## gas-phase silyl group transfer between MoCl5 and SiH4 producing Mo(SiH3)Cl4 and HCl
r2SCAN-D4//ωB97X-D3(BJ) results
remark: not checked against measurements
reaction enthalpy at 298 K: 52.4 kJ/mol

## RuCp2 adsorbed on Ir(111), with a quarter layer of O in fcc hollows (2×2), coverage 0.98 per nm², intact
r2SCAN+rVV10 results
remark: partly dissociated, with a bond stretched by over 18%
deformation energy of the surface: 0.16 eV
deformation energy of the adsorbate: 1.92 eV
interaction energy of the deformed adsorbate and surface: -3.33 eV
nonlocal dispersion term of the adsorption energy: -0.83 eV

## electron-impact dissociative attachment of SeHF gas forming SeF and H⁻
r2SCAN-D4//ωB97X-D3(BJ) results
remark: not checked against measurements
thermochemical threshold energy at 0 K: 2.35 eV

## gaseous CH3C(O)CHC(CH3)N
ωB97M-V//ωB97X-D3(BJ) results
remark: not checked against measurements
adiabatic electron affinity: 2.22 eV

## polar orthorhombic Hf0.5Zr0.5O2 (space group 29) with cation-site La at 6.25% and compensating O vacancies on 1.56% of the O sublattice, stress-free, one quasi-random Hf15Zr15La2O63 cell, single domain, axis 1 the long one and 3 along the polarization as counted from fluorite
DFT (r2SCAN) results
remark: not checked against measurements
elastic constant C11: 334 GPa
elastic constant C22: 362 GPa
elastic constant C33: 366 GPa
elastic constant C23: 122 GPa
elastic constant C13: 103 GPa
elastic constant C12: 129 GPa

## α-cristobalite SiO2(101) slab with single (Q3) silanols at a coverage of 4.9 nm⁻², O atom (in Cl3H2HfO3Sn; bonded to H, Sn and Hf) of the adsorbed product of the step Sn-O-H* + HfCl4 → Sn-O-HfCl3* + HCl (earlier: SnCl4 binds at O-H and loses Cl as HCl, then H2O replaces the grafted group's Cl with OH, releasing HCl (three times)), coverage 0.61 per nm²
PBEsol ΔSCF on r2SCAN+rVV10 geometries results
remark: not checked against measurements; the product may have lower forms
core-level O 1s binding-energy shift (relative to O bonded to 2 H in gaseous H2O): -1.40 eV

## Si, iron at an interstitial site, in its lowest form at each charge
hybrid DFT (HSE06) results
transition level above the valence band top at a hydrostatic volume change of -1.5% (+1/0): 0.697 eV
transition level above the valence band top at a hydrostatic volume change of +1.5% (+1/0): 0.778 eV
transition level above the valence band top at -2% biaxial strain in the (001) plane in the most favourable orientation (+1/0): 0.574 eV
transition level above the valence band top at +2% biaxial strain in the (001) plane in the most favourable orientation (+1/0): 0.637 eV
transition level above the valence band top at -1% strain under uniaxial stress along [110] in the most favourable orientation (+1/0): 0.651 eV
transition level above the valence band top at +1% strain under uniaxial stress along [110] in the most favourable orientation (+1/0): 0.718 eV

## amorphous indium gallium zinc oxide with an atomic ratio of In:Ga:Zn = 5:1:6, O atom (bonded to 2 In and 1 Zn; 2.58 Å from the defect) at interstitial H (charge -1; as H on metal; nearest metals In at 2.1 Å, In at 2.2 Å, In at 2.2 Å, In at 2.9 Å and Zn at 2.9 Å)
HSE06 on r2SCAN geometries results
remark: such values missed their lab check; a learned potential made the glass; usually not the lowest form at this charge
quadrupole coupling C_Q of ¹⁷O: 4.00 MHz

## an isolated pair of neutral V and Pb atoms, lowest electronic state found
scalar-relativistic r2SCAN results
energy of the next electron configuration found above the lowest (0.3 Å apart): 0.17 eV
energy of the next electron configuration found above the lowest (0.6 Å apart): 0.56 eV
energy of the next electron configuration found above the lowest (0.7 Å apart): 0.71 eV
energy of the next electron configuration found above the lowest (0.8 Å apart): 0.99 eV
energy of the next electron configuration found above the lowest (0.9 Å apart): 0.81 eV
energy of the next electron configuration found above the lowest (1 Å apart): 0.46 eV

## Ru(0001) with a quarter monolayer of atomic oxygen adsorbed at hcp hollows in a (2×2) arrangement, surface O atom (bonded to 3 Ru, and to Mo of the adsorbate; 0.3 Å above the adsorbate-free surface's top heavy atom) beside intact adsorbed MoO2Cl2, coverage 0.99 per nm²
r2SCAN on r2SCAN+rVV10 geometries results
remark: at best metastable, as a reacted form is lower
Bader charge of O (ground state): -1.02 e
Bader charge of O (with the core hole, counting its charge): -0.72 e

## Zr-doped rutile TiO2 (1 Zr replacing Ti in 8 formula units), (110) film at +2% biaxial strain, space group Cm, the ideal rutile cell's axes a ≤ b
DFT (PBEsol) results
remark: the same calculation in r2SCAN+rVV10 missed its lab check; functionals disagree on how polar it is; for one orientation of the dopants; the cell is polar, so this may be a frozen ferroelectric's response; r2SCAN+rVV10 missed a lab check of how strain shifts anatase's soft mode; undoped rutile TiO2 comes out much too soft
soft-mode frequency along a: 56 cm-1
soft-mode frequency along b: 56 cm-1
soft-mode frequency along c: 56 cm-1
soft-mode share of the ionic permittivity along a: 0.25
soft-mode share of the ionic permittivity along b: 0.25
soft-mode share of the ionic permittivity along c: 0.38

## the 180° domain wall on (110) in polar orthorhombic (Pca21) Zr0.75Hf0.25O2, with the tetragonal pattern reversed and the polar layers in register, cations ordered with one Hf in each 12-atom cell
LDA on r2SCAN+rVV10 geometries results
remark: not checked against measurements
wall energy: 147.2 mJ/m²
barrier for the whole wall to move one step (with oxygen crossing the cation plane): 61.9 mJ/m²

## 2H-WS2 (P63/mmc) with N on 1.56% of the S sites (5.7×10²⁰ cm⁻³), bulk layered crystal, periodic array of neutral dopants, at the undoped r2SCAN+rVV10 lattice, no spin-orbit coupling
LAK on r2SCAN+rVV10 geometries results
remark: not checked against measurements
shift of the valence band edge on doping (aligned at the host's cores): 0.140 eV
spectral weight kept by the valence band edge: 87 %
share of the valence band edge on N: 3.8 %
shift of the conduction band edge on doping (aligned at the host's cores): 0.048 eV
spectral weight kept by the conduction band edge: 96 %
share of the conduction band edge on N: 0.2 %

## amorphous indium gallium zinc oxide with an atomic ratio of In:Ga:Zn = 4:1:1, O atom (bonded to 2 In and 2 Zn; 3.26 Å from the defect) at an O vacancy (charge +2; the missing O was bonded to 3 In and 1 Ga; nearest metals Ga at 1.6 Å, In at 2.1 Å, In at 2.5 Å, In at 2.8 Å and In at 3.3 Å)
DFT (r2SCAN) results
remark: not checked against measurements; a learned potential made the glass; without the cell's charged background, about 0.2 eV higher per unit of positive charge; with the core hole its sign may differ
initial-state O 1s binding-energy shift (relative to its element's mean in the defect-free film): -0.25 eV
initial-state O 1s binding-energy shift (relative to the same atom without the defect): -0.14 eV

## aqueous conversion of [Cd(C6H5O7)(H2O)5]⁻ (capped trigonal prismatic, singlet, ligand bound by 1 alcohol OH and 1 carboxyl O, protonated at coordinated alcohol O) to [Cd(C6H5O7)(H2O)4]⁻ (capped octahedral, singlet, ligand bound by 1 alcohol OH and 2 carboxyl O, protonated at coordinated alcohol O), balanced by liquid water; ligand, in any protonation state: citrate
r2SCAN-D4/SMD//B3LYP-D4 with no outer waters results
remark: not checked against measurements
standard Gibbs energy change at 25 °C: 3.1 kJ/mol

## gas-phase reaction Si2Cl6 → SiCl3 + SiCl3
a collision-limit estimate on r2SCAN-D4//PBE0-D3(BJ) results
remark: not checked against measurements
log10 of an upper bound on the high-pressure rate constant in s⁻¹ (200 °C): -12.3
log10 of an upper bound on the high-pressure rate constant in s⁻¹ (300 °C): -6.7
log10 of an upper bound on the high-pressure rate constant in s⁻¹ (400 °C): -2.7

## Ge at the Σ5 (001) twist boundary in body-centred cubic Mo, one solute atom per 0.99 nm²
DFT (r2SCAN) results
remark: only its sign was checked against measurements
Rice-Wang change in the work of separation per solute atom (negative if embrittling) (solute left where the cleavage finds it): -0.97 eV
change in the work of separation per area (solute left where the cleavage finds it): -0.16 J/m²

## cubic Al (Fm-3m, no. 225), substitutional P on the Al site at the (111) intrinsic stacking fault
r2SCAN (VASP) results
remark: not checked against measurements
segregation energy (on the site nearest the fault plane, negative if bound): -0.106 eV

## the aqueous cleavage of the Si-N bond of Si(NH2)2F-NHSiH3 (a cluster model of silicon nitride) by OH⁻, 3 further explicit waters, etchant at 1 mol/L, associative path
DLPNO-CCSD(T)/CBS//B3LYP-D4 plus ωB97M-V/SMD solvation results
remark: this method missed its lab check; ωB97M-V's Si-N barriers are far below those from measured etch rates
Gibbs energy barrier at 25 °C (largest rise from the reactants or any minimum reached first): 57.1 kJ/mol
log10 of the Eyring rate per bond in s⁻¹ (25 °C, 1 mol/L of etchant): 2.8

## 4H-SiC (P63mc), Nb on C's site, 4H polytype, quasi-cubic (k) C site, charge +2, 1 unpaired electron, Nb relaxed off the site, no free-carrier scattering, 1e20 defects/cm³, averaged over directions
PBEsol (partly with r2SCAN force constants) + T-matrix and Boltzmann transport results
remark: the same calculation in r2SCAN missed its lab check on dopants that give free carriers; the defect's scattering is probably a little low; leaves out scattering by the defect's spin or reorientation; from a small supercell, whose images affect the defect strongly
lattice thermal conductivity at 200 K: 199 W/(m K)
lattice thermal conductivity at 400 K: 93.7 W/(m K)
lattice thermal conductivity at 600 K: 66.7 W/(m K)

## native-oxide model for ruthenium consisting of a disordered RuO2 layer on Ru(0001) with 3.8 OH per square nanometre, reaction O-H* + HfCl4 → O-HfCl3* + HCl at a full inhibitor layer of (dimethylamino)trimethylsilane (bound by SiMe3(NMe2) + H* → SiC3H9* + C2H7N; 2.5 per nm²), 1.57 nm² cell, gas at 10 Pa
transition-state theory on optB88-vdW//r2SCAN+rVV10 results
remark: not checked against measurements; from a constrained structure, not a true saddle; its electronic state is in doubt; one patch of a glass that a learned potential made; other bonds change too; the inhibitors move aside, over an unknown barrier; the top may be a constrained point on the way into the layer; with estimated vibrations
log10 of the net rate per site in s⁻¹, ignoring competing reactions (150 °C): -8.4
log10 of the net rate per site in s⁻¹, ignoring competing reactions (250 °C): -7.2
log10 of the net rate per site in s⁻¹, ignoring competing reactions (350 °C): -6.3

## the gas-phase dissociative ionization e⁻ + RhFCl2 → RhFCl + Cl⁺ + 2 e⁻
B2GP-PLYP-D3(BJ)//ωB97X-D3(BJ) results
remark: not checked against measurements
thermochemical threshold energy at 0 K: 14.89 eV

## wurtzite-type GaN with lithium substituted on 12.5% and titanium on 25% of the cation sites, stress-free, one quasi-random Ga30Ti12Li6N48 cell, single domain
DFT (LDA) results
remark: not checked against measurements
elastic constant C11: 278 GPa
elastic constant C12: 129 GPa
elastic constant C13: 109 GPa
elastic constant C33: 224 GPa
elastic constant C44: 75 GPa

## β-Si3N4 (10-10) with surface densities of 4.5 nm⁻² for NH2 and 4.5 nm⁻² for NH, surface N atom (bonded to H and Si, and to Si of the adsorbate; accepting an H bond from N, donating an H bond to N; 0.1 Å above the adsorbate-free surface's top heavy atom) beside the adsorbed product of the step N-H* + SiMe3(NMe2) → N-SiMe3* + HNMe2, coverage 0.76 per nm²
HSE06 ΔSCF on r2SCAN+rVV10 geometries results
remark: its lab check passed, but had no case like this; the product may have lower forms
core-level N 1s binding energy (from the vacuum level of the adsorbate-free surface, calibrated to one measured line): 401.76 eV
core-level N 1s binding-energy shift (relative to the substrate's own line): 0.36 eV